{"compound": "non-crystalline SiO2", "system": "one NH3 molecule, one amorphous cell, at its Si9O9 ring bottleneck, nearest atom 2.17 Å from the center in the gas-free matrix, minimum penetrant–matrix distance H–O 2.05 Å", "method": "r2SCAN+rVV10", "remark": "not checked against measurements; a learned potential made the glass", "percolation barrier for permeation through the glass, measured from the free gas [eV]": 0.20, "diffusion energy barrier ΔE_diff (top of the easiest pathway through the glass, with the lowest-energy site as zero) [eV]": 0.77, "ΔE_ZPE for the barrier to permeation [eV]": 0.13}
{"compound": "transition state for diffusion of F into the Si-terminated tetragonal MoSi2(112) surface", "system": "1.2 F/nm², most stable surface site ↔ most stable subsurface site within the top 2.15 Å", "method": "rev-vdW-DF2", "remark": "the saddle leads to a state with a displaced host atom", "Δz of F from the topmost clean-surface atoms (positive outward) [Å]": -1.41, "nearest F–Si separation [Å]": 1.83, "nearest F–Mo separation [Å]": 2.23, "QTAIM charge of F [e]": -0.89}
{"compound": "transition state of the gas-phase ligand exchange Ru(CH3)Cp(CO)2 + AlH3 → RuH(CH3)(CO)2 + AlH2Cp", "system": "step 2 of 2 on the singlet surface", "method": "ωB97X-D3(BJ)", "imag. freq. (abs. value) [1/cm]": 178, "internuclear distance R(Ru–Al) of the additional bond between the two reactant fragments [Å]": 2.48, "Mayer bond order of the additional Ru–Al bond between the two reactants": 0.55, "internuclear distance R(Ru–H) of the additional bond between the two reactant fragments [Å]": 1.70, "Mayer bond order of the additional Ru–H bond between the two reactants": 0.49, "q_Hirshfeld (first reactant fragment) [e]": 0.00}
{"compound": "Si-O bond breaking by HF(aq) in SiO2 modeled as a Si(OH)3-OSiH3 cluster", "system": "with 3 extra explicit water molecules and 1 M etchant, via an associative route", "method": "ωB97M-V/C-PCM//B3LYP-D4", "remark": "this method missed its lab check; in ωB97M-V/SMD it lies below a neighboring minimum, so is no barrier from that side", "TS2 free energy referenced to the free reactants (H-transfer step, T = 25 °C) [kJ/mol]": 42.4, "ΔG‡ for Si-O bond cleavage via TS3 measured from the separated reactants at 25 °C [kJ/mol]": 36.7}
{"compound": "N_O defect in a-In-Ga-Zn-O with a cation ratio of In:Ga:Zn = 2:1:1", "system": "O site, original bond lengths 1.94 Å (Zn) and 2.12, 2.14, 2.19 Å (In)", "method": "HISS", "remark": "a learned potential made the glass; not checked against measurements, and a related check on crystals missed; one site in one model", "Ec − ε(+/−) [eV]": 1.29, "ε(+/−) − Ev [eV]": 1.94}
{"compound": "a-GaZnO (Ga:Zn = 5:1)", "system": "Ga atom (neighbours O at 1.92, 1.94, 1.96, 2.01 and 2.02 Å; nearest metal Ga at 3.00 Å; 3.81 Å from the defect) at an O vacancy (charge +1; the missing O was bonded to 2 Ga and 1 Zn; nearest metals Ga at 1.6 Å, Ga at 1.7 Å, Zn at 2.2 Å, Ga at 2.9 Å and Ga at 3.2 Å)", "method": "HSE06 on r2SCAN geometries", "remark": "not checked against measurements; a learned potential made the glass; this method's Ga and In couplings were 30 to 70% too small in two measured radicals; the isotropic part lacks core polarization; this form is never the stable one in HSE06", "A_iso(⁶⁹Ga) [MHz]": 62.7, "smallest-magnitude principal value of the ⁶⁹Ga hyperfine tensor [MHz]": 59.7, "⁶⁹Ga HFC tensor principal value of intermediate magnitude [MHz]": 60.5, "⁶⁹Ga hyperfine tensor eigenvalue of greatest magnitude [MHz]": 67.9}
{"compound": "Sn in place of one Ir atom 2.3 Å below the Al/Ir-terminated IrAl(110) surface", "method": "rev-vdW-DF2", "Δz of Sn from the topmost clean-surface atoms (positive outward) [Å]": -1.97, "Sn offset from the lattice site [Å]": 0.37, "nearest Sn–Ir separation [Å]": 2.75, "nearest Sn–Al separation [Å]": 2.77, "QTAIM charge of Sn [e]": 0.15, "maximum relaxation distance of any host atom [Å]": 0.46}
{"compound": "monoclinic ZrO2", "system": "substitutional F on the O site paired with a F interstitial, energetically preferred configuration in each charge state", "method": "DD-r2SCAN", "remark": "not checked against measurements", "lowest eigenvalue of the elastic dipole tensor in charge state 0 (positive for lattice expansion) [eV]": -3.5, "second-largest principal component of the elastic dipole tensor for charge state 0 (positive if the defect expands the lattice) [eV]": 1.7, "highest principal component of the elastic dipole tensor, P_max (charge state 0, positive for expansion of the host) [eV]": 4.7}
{"compound": "reaction cyclo[CH(SiI3)CHCHCHCH]* → cyclo[CH(SiI2)CHCHCHCH]* + I* on Si-terminated Mo3Si(110)", "method": "optB88-vdW//rev-vdW-DF2", "remark": "the same calculation in rev-vdW-DF2 missed its lab check", "activation energy from the adsorbed reactant [eV]": 0.39, "apparent activation energy relative to the gas-phase reactant [eV]": -1.98}
{"compound": "gaseous LaI2(OH)", "system": "name: hydroxodiiodolanthanum", "method": "binary-encounter-Bethe (BEB) theory on Hartree-Fock orbitals with an ωB97M-V threshold", "remark": "not checked against measurements; Hartree-Fock's electronic state may differ from DFT's", "total electron-impact ionization cross section at 70 eV [Å²]": 17.3, "total electron-impact ionization cross section at 100 eV [Å²]": 16.0, "total electron-impact ionization cross section at 200 eV [Å²]": 11.9, "total electron-impact ionization cross section at 500 eV [Å²]": 6.71, "total electron-impact ionization cross section at 1000 eV [Å²]": 4.00}
{"compound": "OSG network (SiCOH) of composition Si30C10O55H30 with a third as many CH3 groups as silicon atoms", "system": "reaction Si-CH3 + NH3 → Si-NH2 + CH4 of one molecule with one Si-CH3 bond, mean from a sample of 3 typical bonds", "method": "r2SCAN on r2SCAN+rVV10 geometries", "remark": "barely checked against measurements; the glass is a bond-switching model; probably about 0.2 eV too low, to judge by coupled cluster on molecules", "TS energy (relative to the isolated molecule and bare glass) [eV]": 2.31, "reaction barrier measured from the molecule's most stable state beside the bond [eV]": 2.48}
{"compound": "amorphous InGaZnO4 with a low mass density of 5.53 g cm⁻³", "system": "O atom (bonded to 1 Ga and 2 Zn; 3.23 Å from the defect) at interstitial H (charge -1; as H on metal; nearest metals Zn at 1.7 Å, Zn at 1.7 Å, Ga at 3.3 Å, Zn at 3.5 Å and In at 3.7 Å)", "method": "r2SCAN meta-GGA", "remark": "such values missed their lab check; a learned potential made the glass; usually not the lowest form at this charge", "¹⁷O quadrupolar coupling constant C_Q [MHz]": 5.66, "electric-field-gradient (EFG) asymmetry η": 0.47}
{"compound": "amorphous In-Ga-Zn-O (In:Ga:Zn = 1:3:2)", "system": "O atom (bonded to 1 In and 2 Ga; 4.00 Å from the defect) at interstitial H (charge -1; as H on metal; nearest metals In at 1.7 Å, Zn at 1.9 Å, Ga at 2.3 Å, Ga at 2.9 Å and In at 3.3 Å)", "method": "LAK on r2SCAN geometries", "remark": "such values missed their lab check; a learned potential made the glass; usually not the lowest form at this charge", "¹⁷O quadrupolar coupling constant C_Q [MHz]": 4.55}
{"compound": "amorphous In-Ga-Zn-O (In:Ga:Zn = 1:4:1)", "system": "O atom (bonded to 1 In and 2 Ga; 2.34 Å from the defect) at interstitial H (charge -1; as a hydroxyl; nearest metals Ga at 2.4 Å, Ga at 2.5 Å, Ga at 2.9 Å, In at 3.1 Å and Ga at 3.3 Å)", "method": "HSE06 on r2SCAN geometries", "remark": "such values missed their lab check; a learned potential made the glass; metals trap two of the electrons, and in HSE06 such forms are almost never as stable as charge +1; the sign means little, as η is near 1", "¹⁷O quadrupolar coupling constant C_Q [MHz]": 5.12}
{"compound": "an O vacancy near the interface of orthorhombic Hf0.5Zr0.5O2(100) on amorphous SiO2", "system": "4.4 Å into the amorphous SiO2 from interface 1, at a site bonded to 2 Si, Fermi level at the VBM of orthorhombic Hf0.5Zr0.5O2, against O2 molecules", "method": "r2SCAN meta-GGA", "remark": "one site in one model; not checked against measurements", "E_f (q = +1) [eV]": 2.53, "E_f (q = 0) [eV]": 5.96}
{"compound": "polar orthorhombic (Pca21) Hf0.5Zr0.5O2 with Mg on 6.25% of the cation sites and compensating vacancies on 3.12% of the O sites", "system": "(111) film at +2% biaxial strain, one quasi-random Hf15Zr15Mg2O62 cell, single domain, axis 1 the long one and 3 along the polarization as counted from fluorite", "method": "r2SCAN meta-GGA", "remark": "not checked against measurements", "effective thin-film piezoelectric coefficient d33,f (substrate-clamped, along the surface normal) [pm/V]": 3.65}
{"compound": "gaseous Mo(NtBu)2Cl2", "system": "name: bis(tert-butylimido)dichloromolybdenum", "method": "ωB97M-V without VV10//ωB97X-D3(BJ)", "remark": "not checked against measurements", "orientationally averaged static electronic polarizability [Å3]": 28.4}
{"compound": "bare Ru(0001)", "system": "HfCl4 adsorbed on a full inhibitor layer of acetic acid (bound by AcOH → C2H3O2* + ½ H2; 7.6 per nm²), less one molecule per cell,, 1.57 nm² cell", "method": "optB88-vdW//r2SCAN+rVV10", "remark": "not checked against measurements; the inhibitors move aside, over an unknown barrier", "molecular adsorption energy (negative if bound) [eV]": -1.09}
{"compound": "PH3 on an a-HfO2 surface with an OH density of 6.7 nm⁻²", "system": "adsorbed as the whole molecule, 0.84 per square nanometre", "method": "ωB97M-V//r2SCAN+rVV10", "remark": "not checked against measurements; one small patch, and a learned potential made the glass", "E_ads (negative for stable adsorption) [eV]": -0.61}
{"compound": "single Mo adatom on one layer of pseudomorphic Ag on W(110)", "method": "transition-state theory on r2SCAN+rVV10", "remark": "not checked against measurements; the clean slab's structure differs between functionals; the added element's arrangement is assumed", "hopping rate per path in the easiest direction at 25 °C [s⁻¹]": 1.1e+09, "hopping rate per path in the easiest direction at 100 °C [s⁻¹]": 4.8e+09, "hopping rate per path in the easiest direction at 250 °C [s⁻¹]": 2.6e+10, "hopping rate per path in the easiest direction at 400 °C [s⁻¹]": 6.4e+10}
{"compound": "unsupported (100) nanosheet of 6 cation layers taken from cubic rock-salt GaN (Fm-3m)", "system": "clean slab", "method": "r2SCAN+rVV10", "remark": "not checked against measurements; the k-mesh can miss a band edge", "mean electron affinity χ of the two faces, referenced to the bulk conduction band minimum [eV]": 3.77}
{"compound": "one O-for-Si substitution 1.9 Å deep in NbSi2(10-12) with Si termination", "system": "relaxed O position: off-site", "method": "BEEF-vdW on rescaled rev-vdW-DF2 geometries", "remark": "the same calculation in rev-vdW-DF2 missed its lab check on pure metals; metastable, as a structure with a displaced host atom lies lower", "incorporation energy of O in place of Si (vs. gaseous H2O less H2 for O, crystalline Si for the removed atom) [eV]": 1.68, "segregation energy ΔE_seg referenced to a like site 4.1 Å beneath the surface (negative values favour this site) [eV]": -1.19}
{"compound": "HfZrO4", "space_group": "Pc", "system": "Al on Zr's site next to C on O's site, an ordered alloy, in its lowest form at each charge", "method": "HSE06 hybrid DFT", "remark": "not checked against measurements", "ε(3+/0) − Ev [eV]": 3.40, "pressure coefficient of the (+3/0) transition level relative to the valence band maximum [meV/GPa]": 0, "pressure derivative of the (+3/0) level depth below the conduction-band minimum [meV/GPa]": 11}
{"compound": "trigonal Te", "space_group": "P3121", "system": "interstitial Cl", "method": "r2SCAN+rVV10 with HSE06 band edges", "remark": "a lower state may be missing; a charge may not be stable; a further charge may be stable; this method missed its lab check", "most positive thermodynamically stable charge state [e]": 1, "lowest stable defect charge state [e]": -1}
{"compound": "*Al(CH3)3Cl → *Al(CH3)3 + *Cl on the Al/Ni-terminated NiAl(110) facet", "method": "harmonic transition-state theory on rev-vdW-DF2", "remark": "this method missed its lab check on barriers; only an estimate, as no saddle converged", "log10 k_fwd (s⁻¹) at 200 °C": 11.5, "log10 k_fwd (s⁻¹) at 300 °C": 11.9, "log10 k_fwd (s⁻¹) at 400 °C": 12.3, "log10 of the reverse reaction rate per site in s⁻¹ at unit coverages and 300 °C": 9.9}
{"compound": "gaseous P(NH2)2⁻", "system": "singlet, anion of: diamidophosphorus", "method": "ωB97X-D3(BJ)", "P partial atomic charge (Hirshfeld) [e]": -0.47, "q_Hirshfeld per amido ligand [e]": -0.27}
{"compound": "3C-SiC", "space_group": "F-43m", "system": "substitutional Zr on the C site", "method": "DD-RSH-CAM", "shortest Zr–C bond length, q = +1 [Å]": 2.32, "Zr displacement from the ideal lattice site, charge state +1 [Å]": 0.98, "shortest Zr–Si bond length, q = 0 [Å]": 2.34, "Zr displacement from the ideal lattice site, charge state 0 [Å]": 1.01}
{"compound": "Ni on Pd(100) in pseudomorphic registry", "method": "rev-vdW-DF2", "remark": "the same calculation in r2SCAN+rVV10 missed its lab check on wetting; the program warned about an electronic state", "adsorption energy per atom of the first monolayer, free-atom reference (positive = exothermic) [eV]": 4.54}
{"compound": "the reaction CN* → C* + N* on Mo(321)", "method": "r2SCAN+rVV10//rev-vdW-DF2", "remark": "the same calculation in rev-vdW-DF2 missed its lab check", "activation energy from the adsorbed reactant [eV]": 1.22}
{"compound": "clean CoSi2(111) surface with Si–Co–Si trilayer termination", "system": "surface Si atom (bonded to 3 Co and 3 Si, and to C of the adsorbate; 0.1 Å below the adsorbate-free surface's top heavy atom) beside intact adsorbed pyrrole, θ = 0.91 nm⁻²", "method": "r2SCAN+rVV10", "shortest Si–Co bond [Å]": 2.27, "longest Si–Co bond length [Å]": 2.30, "smallest bond length d(Si–Si) [Å]": 2.57, "longest Si–Si bond length [Å]": 2.60, "d(Si–C_ads) [Å]": 2.14}
{"compound": "AlN(0001) with 8.0 × 10¹⁴ HF/cm² adsorbed on an initial termination of 75% Al–NH2 and 25% Al–NH3", "system": "in-plane supercell area: 1.00 nm2", "method": "RPBE//r2SCAN+rVV10", "remark": "the polar slab has an unscreened field", "vacuum-level shift ΔE_vac from the unmodified surface, with the slab-interior potential as reference [eV]": 0.81}
{"compound": "Cu_Mo defect in a free-standing 2H-MoSe2 monolayer", "method": "r2SCAN+rVV10", "favoured charge state q for EF in the middle of the gap [e]": 0.00}